Calculations on La1 Pb1 Pd6 in P4/mmm with MACE-MPA-0 (machine-learned potential) yield a formation energy of -0.54 eV per atom.
With LAK, we obtain for Ga1 Nb6 Pd1 in Pm3̄ (remark: doubtful: it includes the strain energy of another functional's geometry) a formation energy of -0.12 eV per atom.
Calculations on C1 In1 Nb1 Ti1 in P3̄m1 with OFR2 yield a formation energy of -0.68 eV per atom.
Experiment gives V2C (phase not stated) a formation enthalpy of -147.5 kJ/mol (298 K). Calculations on divanadium carbide (V₂C) in P3̄m1 with TPSS (remark: doubtful: it includes the strain energy of another functional's geometry) yield a formation energy of -0.54 eV per atom.